{"compound": "CsTaSBr4", "space_group": "C2", "system": "(100) surface, 5.6 Å film", "method": "GGA-PBEsol", "surface energy [J/m2]": 0.02}
{"compound": "tetragonal K1 Li1 S1", "space_group": "P4/nmm, #129", "system": "(100) face, d_slab = 4.3 Å", "method": "r2SCAN+rVV10", "remark": "doubtful: it includes the strain energy of another functional's geometry", "surface energy [J/m2]": 0.46}
{"compound": "orthorhombic As1 Ni3 S1", "space_group": "Pmc21, #26", "system": "(110) face, d_slab = 9.5 Å", "method": "GGA-PBEsol", "surface energy [J/m2]": 1.11}
{"compound": "tetragonal Cd2 P4 Si1 Sn1", "space_group": "I-4, #82", "system": "(100) face, d_slab = 8.6 Å", "method": "HISS", "remark": "doubtful: it includes the strain energy of another functional's geometry", "surface energy [J/m2]": 0.99}